Computed values

With DFT-PBEsol, we obtain for Ti<sub>5</sub>Zn (P-6m2, No. 187) (lattice fixed to that of MgTi<sub>5</sub>) a 300 K lattice-scattering resistivity in the basal plane of 57.49 uOhm cm, a phonon resistivity ρ<sub>ph</sub> parallel to c at room temperature of 143.1 uOhm cm, a total EPC strength λ of 0.548 and an electron mean free path at room temperature of 2.373 nm.

With DFT-HSE06, we obtain for Zn<sub>4</sub>Se<sub>3</sub>Te (Pmm2, No. 25) ([100]–[001] shear strain: +1.8%) a computed VBM–CBM gap of 2.19 eV.

With DFT-r2SCAN, we obtain for Fe<sub>2</sub>BaC<sub>2</sub> (I4/mmm, No. 139) (biaxial ε<sub>∥</sub> = -1.5%, (001) plane) a lattice strain perpendicular to the (001) planes of 1.087 %.

Calculations on PdK<sub>2</sub>S<sub>3</sub> (C2/m, No. 12) with SevenNet-l3i5 (machine-learned potential) yield a Voigt–Reuss–Hill shear modulus of 11.44 GPa, a VRH Young's modulus of 31.45 GPa, a maximum phonon frequency at Γ (simulation cell) of 274.6 1/cm, a Poisson's ratio (Voigt–Reuss–Hill average) of 0.375, an aggregate compressional wave velocity V<sub>P</sub> of 4.207 km/s and a polycrystalline transverse sound velocity of 1.881 km/s.

With DFT-HSE06, we obtain for Ag2LaYSe4 (P2/m) a computed E<sub>g</sub> (direct) of 2.804 eV.

Calculations on PtNb (P4/nmm, No. 129) with HSEsol yield a lowest zone-centre optic mode frequency (negative when imaginary) of 75.11 1/cm.

With DFT-PBEsol, we obtain for Al<sub>3</sub>Rh<sub>2</sub>W (P4/mmm, No. 123) an elastic modulus C<sub>33</sub> of 253.9 GPa, an elastic modulus C<sub>44</sub> of 130.3 GPa, a Poisson's ratio (Voigt–Reuss–Hill average) of 0.340, an aggregate compressional wave velocity V<sub>P</sub> of 5.699 km/s, a polycrystalline transverse sound velocity of 2.809 km/s and an elastic Debye temperature θ<sub>D</sub> of 391.9 K.

Calculations on SiGe (Iba2, No. 45) with DFT-r2SCAN yield a density of electronic states g(E) within roughly 0.4 eV on either side of the Fermi level of 0.118 states/eV per atom and a maximum phonon frequency at Γ (simulation cell) of 422.7 1/cm.

With DFT-r2SCAN, we obtain for DyWO4 (Cmmm) an E<sub>form</sub> of -2.81 eV per atom.

With DFT (LDA), we obtain for half-Heusler SnCoTa an incompressibility of 194 GPa.

With DFT-r2SCAN, we obtain for ZnHgMg<sub>2</sub>Te<sub>4</sub> (R3m, No. 160) (remark: doubtful) a lattice thermal conductivity (κ<sub>xx</sub> + κ<sub>yy</sub> + κ<sub>zz</sub>)/3 at room temperature of 2.285 W m-1 K-1, a lattice thermal conductivity κ<sub>L</sub> along c at room temperature of 1.000 W m-1 K-1 and a mean κ<sub>lat</sub> of the monoisotopic crystal at room temperature of 2.337 W m-1 K-1.

Calculations on eta-Sn<sub>4</sub>Au (Ccce, No. 68) (uniaxial [100] strain of -3%) with DFT-r2SCAN (remark: doubtful) yield an E(ε) − E(0) of 5.792 meV per atom.

Calculations on Zn<sub>4</sub>SeSPo<sub>2</sub> (I-4, No. 82) (uniaxial [110] strain of +3%) with PET-MAD-S 1.6 (machine-learned potential) yield a lowest zone-centre optic mode frequency (negative when imaginary) of 53.50 1/cm.

Calculations on Ti3Mo2Si2C7 (R3m) with PBEsol+DMFT yield a long-time d-shell moment in the paramagnet (maximum over sites) of 0.184 μ_B, a maximum instantaneous local moment of a d shell of 1.743 μ_B and a m*/m<sub>band</sub> of 1.168.

With DFT (LDA), we obtain for OsTi<sub>3</sub> (Immm, No. 71) a density of electronic states g(E) within roughly 0.2 eV on either side of the Fermi level of 1.075 states/eV per atom and an average band velocity magnitude at E<sub>F</sub> of 2.918 10⁵ m/s.

Calculations on NiLiMg<sub>2</sub> (P4/mmm, No. 123) with DFT-PBEsol (remark: without LO-TO splitting) yield a highest optical phonon frequency at Γ of 416 1/cm.

Calculations on In<sub>2</sub>Sc<sub>4</sub>N (I4/mmm, No. 139) with AM05 (remark: doubtful: it includes the strain energy of another functional's geometry) yield an E<sub>form</sub> of -0.89 eV per atom.

Calculations on Hf2GaC (R-3m) with DFT (LDA) (remark: doubtful: it includes the strain energy of another functional's geometry) yield an E<sub>form</sub> of -0.80 eV per atom.

Calculations on Nb<sub>4</sub>Ta<sub>3</sub> (I4/mmm, No. 139) with DFT-r2SCAN yield a lattice parameter a of 3.307 Å, a lattice parameter c of 23.09 Å, a ρ<sub>calc</sub> of 12.02 g/cm^3, a mean nearest-neighbour distance of 2.858 Å, a shortest bond length from Nb to its first coordination sphere of 2.851 Å and a d<sub>max</sub> from Nb to its first coordination shell of 2.868 Å.

With DFT-r2SCAN, we obtain for Ga<sub>2</sub>AgTi (P4/mmm, No. 123) (remark: without LO-TO splitting) a highest optical phonon frequency at Γ of 251 1/cm.

With DFT-PBEsol, we obtain for Ta<sub>2</sub>MgO<sub>6</sub> (P4<sub>2</sub>/mnm, No. 136) (uniaxial [110] strain of +1.6%) an E(ε) − E(0) of 3.141 meV per atom and a tension-positive uniaxial stress of 5.459 GPa.

Calculations on Zn<sub>3</sub>Al (R-3m, No. 166) (biaxial ε<sub>∥</sub> = +3%, (0001) plane) with DFT-HSE06 (remark: doubtful: differences from other cells or methods may come from unequal k-meshes, smearings or other settings; without LO-TO splitting) yield a highest optical phonon frequency at Γ of 276 1/cm.

With DFT-r2SCAN, we obtain for AlTa<sub>4</sub>Ge (I422, No. 97) a density of electronic states g(E) within roughly 0.4 eV on either side of the Fermi level of 0.568 states/eV per atom.

Calculations on WNb (Cmmm, No. 65) with DFT-HSE06 yield a mean atomic volume of 16.6 A^3/atom.

Calculations on GaLu<sub>2</sub> (I4/mmm, No. 139) with SCAN yield a mean atomic volume of 23.1 A^3/atom.

With DFT-r2SCAN, we obtain for MgHf2Au3 (P4/mmm) a density of electronic states g(E) within roughly 0.2 eV on either side of the Fermi level of 0.738 states/eV per atom.

Calculations on Be<sub>2</sub>Cd<sub>2</sub>SSe<sub>3</sub> (P3m1, No. 156) with SevenNet-0 (machine-learned potential) (remark: without LO-TO splitting) yield a highest optical phonon frequency at Γ of 578 1/cm.

With DFT-r2SCAN, we obtain for PtRhTi (P6<sub>3</sub>/mmc, No. 194) an E<sub>form</sub> of -0.87 eV per atom.

Calculations on NiCuIn4 (P4/mmm) (at 3 GPa) with r2SCAN+SOC yield a mean atomic volume of 19.4 A^3/atom.

Calculations on 2H-YCuO2 (P63/mmc) with DFT-r2SCAN (remark: without LO-TO splitting) yield a highest optical phonon frequency at Γ of 733 1/cm.

With DFT-PBEsol, we obtain for ScPS<sub>2</sub> (Cm, No. 8) a directional harmonic mean hole mass ⟨1/m<sub>h</sub>*⟩⁻¹ of 0.659 m_e, a Voigt–Reuss–Hill shear modulus of 15.38 GPa, a VRH Young's modulus of 38.93 GPa, a Poisson's ratio (Voigt–Reuss–Hill average) of 0.266 and an aggregate compressional wave velocity V<sub>P</sub> of 4.309 km/s.

With PET-MAD-S 1.6 (machine-learned potential), we obtain for Cs3FrI4 (Cmmm) (remark: without LO-TO splitting) a highest optical phonon frequency at Γ of 61 1/cm.